Computed values

Task: estimate the r²SCAN result for Al3P2As (space group Imm2, no. 44) (+1.6% equibiaxial strain in (001)) (remark: without LO-TO splitting).
Answer: maximum zone-center phonon frequency (no LO-TO splitting) 428 1/cm

Q: What does HISS give for ScZrN2 (space group P4/mmm) (-1.5% uniaxial strain along [110], other dimensions held) (remark: without LO-TO splitting)?
A: The maximum zone-center phonon frequency (no LO-TO splitting) is 577 1/cm.

Q: What does HSE06 give for TaNbRu4Pt2 (space group I4/mmm) (remark: without LO-TO splitting)?
A: The maximum zone-center phonon frequency (no LO-TO splitting) is 255 1/cm.

Task: estimate the PBEsol result for Mn2FeZn (space group P4/mmm) (remark: without LO-TO splitting).
Answer: maximum zone-center phonon frequency (no LO-TO splitting) 329 1/cm